First-principles data

Ca5ZnO6 (space group C2/m)
functional: r2SCAN
electron Fröhlich coupling constant: 2.73
electron polaron binding energy: 145 meV
effective mass of the electron polaron: 0.75 m_0
effective LO phonon energy ħω_LO: 51 meV

LaBiS3 (space group P21/m), at 600 K
functional: r²SCAN+rVV10
cubic-to-harmonic force ratio in percent at classical thermal displacements: 26
100 × τ_4ph⁻¹/τ_total⁻¹ for heat-carrying modes: 14
coherence contribution to lattice thermal conductivity in percent: 27